Formula	Symmetry	Theory	Result
CuTeF6	P-1	r2SCAN+U	number of 2p electrons per fluorine atom in filled states 5.6; occupied F 2p band center relative to the valence band maximum -4.28 eV
Bi2LiK5	P6_3/mmc	r2SCAN+rVV10	number of 3p electrons per potassium atom in filled states 6.0; occupied K 3p band center relative to the valence band maximum -14.79 eV; number of 6s electrons per bismuth atom in filled states 1.8; occupied Bi 6s band center relative to the valence band maximum -9.15 eV; number of 6p electrons per bismuth atom in filled states 4.7; occupied Bi 6p band center relative to the valence band maximum -0.50 eV
Sr2HfSnO6	P21/c	DFT-r2SCAN	number of 5d electrons per hafnium atom in filled states 1.8; occupied Hf 5d band center relative to the valence band maximum -2.62 eV; number of 5s electrons per tin atom in filled states 0.6; occupied Sn 5s band center relative to the valence band maximum -6.04 eV; number of 5p electrons per tin atom in filled states 0.9; occupied Sn 5p band center relative to the valence band maximum -3.53 eV
CuPtPSe2	Cmc21	DFT-r2SCAN	number of 3d electrons per copper atom in filled states 9.7; E_F-referenced center of mass of the occupied Cu 3d partial DOS -2.71 eV; number of 5d electrons per platinum atom in filled states 8.6; E_F-referenced center of mass of the occupied Pt 5d partial DOS -4.94 eV; number of 3p electrons per phosphorus atom in filled states 3.3; E_F-referenced center of mass of the occupied P 3p partial DOS -5.15 eV
Zr2CoGe	Pmn21	DFT-r2SCAN	number of 4d electrons per zirconium atom in filled states 3.1; E_F-referenced center of mass of the occupied Zr 4d partial DOS -2.00 eV; number of 3d electrons per cobalt atom in filled states 7.8; E_F-referenced center of mass of the occupied Co 3d partial DOS -2.09 eV; number of 4s electrons per germanium atom in filled states 1.4; E_F-referenced center of mass of the occupied Ge 4s partial DOS -9.17 eV
Cd7MgTe8	F-43m	r2SCAN+rVV10	number of 4d electrons per cadmium atom in filled states 10; occupied Cd 4d band center relative to the valence band maximum -8.23 eV; number of 5s electrons per tellurium atom in filled states 1.9; occupied Te 5s band center relative to the valence band maximum -10.69 eV; number of 5p electrons per tellurium atom in filled states 5.1; occupied Te 5p band center relative to the valence band maximum -1.92 eV
SrPb2Br6·5H2O	C2/c	DFT-r2SCAN	number of 6s electrons per lead atom in filled states 2.0; occupied Pb 6s band center relative to the valence band maximum -6.10 eV; number of 6p electrons per lead atom in filled states 1.1; occupied Pb 6p band center relative to the valence band maximum -1.95 eV; number of 2p electrons per oxygen atom in filled states 5.0; occupied O 2p band center relative to the valence band maximum -4.33 eV
C10H22N4S2	P2_1/c	r2SCAN+rVV10	number of 2p electrons per carbon atom in filled states 2.9; occupied C 2p band center relative to the valence band maximum -5.07 eV; number of 1s electrons per hydrogen atom in filled states 0.6; occupied H 1s band center relative to the valence band maximum -5.63 eV; number of 2p electrons per nitrogen atom in filled states 3.4; occupied N 2p band center relative to the valence band maximum -4.60 eV